Crystal & Case & Method & Remark & Integral reaction energy at this coverage, averaged from zero coverage [eV] & Average reaction energy from 2.4 per nm² to this coverage [eV] \\
\hline
Ge(111) terminated with 1 ML H (one per top Ge atom) and loaded with 3.2 HCl/nm² & reaction HCl(g) → HCl(surface, split or whole), A = 1.25 nm² per surface cell & r2SCAN+rVV10 & this method missed its lab check on metals; a rebuilt layer, which a real surface needn't reach & -0.28 & -0.35 \\